Calculated properties

Formula & Space group & Case & Theory & Remark & Hole conductivity effective mass (directional harmonic mean) [m_e] \\
\hline
ordered GeS$_{0.25}$Se$_{0.75}$ & Pm, monoclinic & - & rSCAN & - & 0.496 \\
SrTi$_2$SnO$_6$ & P4/mmm, tetragonal & - & GGA-PBE & doubtful & 0.816 \\
LiAg$_3$Cl$_4$ & C2/m, monoclinic & - & GGA-PBE & doubtful & 0.993 \\
KBiZr2O6 & Pmm2 & +3.6% uniaxial strain along [010] & rev-vdW-DF2 & doubtful & 1.925 \\
ordered In$_{0.5}$Ga$_{0.5}$S & P6$_3$mc, hexagonal & - & LDA & - & 0.255 \\
ordered PbZr$_{0.5}$Ti$_{0.5}$O$_3$ & P4/mmm, tetragonal & - & GGA-PBE & doubtful & 0.470 \\
MoSSe & P$\bar{6}$m2, hexagonal & - & LDA & - & 0.787 \\
ordered Mg$_{0.125}$Zn$_{0.875}$S$_{0.75}$Se$_{0.25}$ & P3m1, trigonal & - & GGA-PBEsol & - & 0.395 \\